crystal & case & theory & remark & NQCC C_Q for ¹⁷O [MHz] \\
\hline
a-InGaZnO$_4$ (low density, 4.75 g/cc) & O atom (bonded to 2 In and 2 Zn; 2.73 Å from the defect) at an O vacancy (charge +2; the missing O was bonded to 1 In, 1 Ga and 1 Zn; nearest metals Zn at 1.7 Å, In at 2.3 Å, Ga at 2.3 Å, Ga at 3.3 Å and Zn at 3.5 Å) & HSE06 on r2SCAN geometries & such values missed their lab check; a learned potential made the glass & 2.94 \\